[r²SCAN] In5Al2P5As2 in Imm2: mean electron effective mass = 0.11 m_e
[r2SCAN+D3(BJ)] CIn4Cl6O in R3m: mean electron effective mass = 1.39 m_e
[TASK] In2B3N5 in I-4m2, 4 GPa: mean electron effective mass = 0.26 m_e
[WC] Fr2TeCl6 in Fm-3m: mean electron effective mass = 0.79 m_e
[r²SCAN] K2NiF4-type dicalcium silicate: mean electron effective mass = 0.62 m_e
[GGA-PBEsol] NaLiZnSe2 in P3m1: mean electron effective mass = 0.13 m_e
[HSE06+D3] C6HI2N3O6 in C2 (remark: doubtful): mean electron effective mass = 3.89 m_e
[r²SCAN] LiGa2PSe2 in I-4m2: mean electron effective mass = 0.18 m_e
[optB88-vdW] CsKSe in P4/nmm, in the unit cell of CsTlSe: mean electron effective mass = 0.27 m_e
[r²SCAN] AlB4Sb5 in Imm2 (remark: doubtful: the gap is so narrow that the bands may be inverted): mean electron effective mass = 0.30 m_e
[GGA-PBEsol] Li4CuBr5 in R3m, -1% uniaxial strain along [11-20]: mean electron effective mass = 0.33 m_e
[r²SCAN] In3GaAl2As5P in Cm: mean electron effective mass = 0.08 m_e
[r²SCAN] Rb2LiAuH6 in I4/mmm, under uniaxial strain of -0.5% in the [100] direction (remark: doubtful: two programs disagree under PBEsol): mean electron effective mass = 0.96 m_e
[GFN1-xTB (tight binding)] ZrGeSi4N8 in I-4: mean electron effective mass = 4.12 m_e
[r²SCAN] Ga8P7Sb in I-42m, -1.6% biaxial strain in the (001) plane: mean electron effective mass = 0.36 m_e
[rVV10] C30H36Br2N2O4 in P-1 (remark: doubtful): mean electron effective mass = 3.77 m_e
[GLLB-SC] CsCdCoH6 in P312, 3 GPa: mean electron effective mass = 0.90 m_e
[vdW-DF-cx] Al2PAs in Pmn21, +2.4% uniaxial strain along [010]: mean electron effective mass = 0.32 m_e
[r²SCAN] cristobalite-type germanium dioxide in P41212: mean electron effective mass = 0.45 m_e
[r²SCAN] Ag3AuHg2O8 in P-1: mean electron effective mass = 2.88 m_e
[r²SCAN] LaCsSe2 in R-3m: mean electron effective mass = 0.58 m_e
[r²SCAN] Cs2NiF5 in P4/mmm (remark: doubtful): mean electron effective mass = 9.19 m_e
[LDA] WMo3Se8 in P-6m2: mean electron effective mass = 0.55 m_e
[GGA-PBEsol] ScCuOS in R-3m: mean electron effective mass = 1.32 m_e